DFT results

r2SCAN predicts that a Zn atom (bonded to 4 O; 3.31 Å from the defect) at an O vacancy holding two H (charge 0; as two H on metals; the missing O was bonded to 1 Ga and 3 Zn; nearest metals Ga at 1.7 Å, Zn at 2.2 Å, Zn at 2.4 Å, Zn at 2.5 Å and Zn at 3.3 Å) in amorphous GaZnO_x (Ga/Zn = 1/2) (remark: not checked against measurements; a learned potential made the glass; includes a lasting rearrangement of the glass; with the core hole its sign may differ) has an initial-state ΔBE(Zn 1s) vs. the Zn mean in the defect-free film of 0.08 eV and an initial-state ΔBE(Zn 1s) vs. the same atom without the defect of 0.20 eV.
r2SCAN predicts that a Zn atom (bonded to 4 O; 2.85 Å from the defect) at interstitial H (charge -1; as H on metal; nearest metals Ga at 1.5 Å, Zn at 2.8 Å, Zn at 2.9 Å, Ga at 3.1 Å and Ga at 3.2 Å) in amorphous GaZnO_x (Ga/Zn = 1/1) (remark: not checked against measurements; a learned potential made the glass; usually not the lowest form at this charge; without the cell's charged background, about 0.2 eV higher per unit of positive charge; with the core hole its sign may differ) has an initial-state ΔBE(Zn 1s) vs. the Zn mean in the defect-free film of -0.13 eV and an initial-state ΔBE(Zn 1s) vs. the same atom without the defect of -0.11 eV.
r2SCAN gives a Zn atom (bonded to 4 O; 3.12 Å from the defect) at an O vacancy (charge 0; the missing O was bonded to 4 Zn; nearest metals Zn at 1.4 Å, Zn at 1.6 Å, Zn at 1.7 Å, Zn at 2.3 Å and Zn at 3.1 Å) in amorphous In-Zn oxide (In:Zn = 1:2) (remark: not checked against measurements; a learned potential made the glass; with the core hole its sign may differ) an initial-state ΔBE(Zn 1s) vs. the Zn mean in the defect-free film of 0.12 eV and an initial-state ΔBE(Zn 1s) vs. the same atom without the defect of -0.04 eV.
r2SCAN gives a Zn atom (bonded to 4 O; 3.32 Å from the defect) at an O vacancy holding one H (charge -1; as H on metal; the missing O was bonded to 2 In and 2 Zn; nearest metals Zn at 2.0 Å, In at 2.0 Å, Zn at 2.2 Å, In at 2.4 Å and Zn at 3.1 Å) in amorphous In-Ga-Zn oxide (In:Ga:Zn = 5:1:6) (remark: not checked against measurements; a learned potential made the glass; it may ionize in a larger cell; metals trap two of the electrons, and in HSE06 such forms are almost never as stable as charge +1; without the cell's charged background, about 0.2 eV higher per unit of positive charge; with the core hole its sign may differ) an initial-state ΔBE(Zn 1s) vs. the Zn mean in the defect-free film of 0.22 eV and an initial-state ΔBE(Zn 1s) vs. the same atom without the defect of 0.00 eV.